Compound; Space group; System; Method; Result
cubic Ca3CoO4; No. 217; -; HSE06; computed energy band gap 4.19 eV
NdYAl2O6; P21/m; -; r2SCAN; "density ρ 6.10 g/cm^3; E_hull (compound itself excluded from the hull) 14 meV per atom"
tetragonal ordered In0.5Al0.5Bi; No. 122; (110) facet; r²SCAN+rVV10; IP 4.40 eV
cubic Sc6Cu17Al7; No. 225; -; r2SCAN; formation energy per atom -0.38 eV atom⁻¹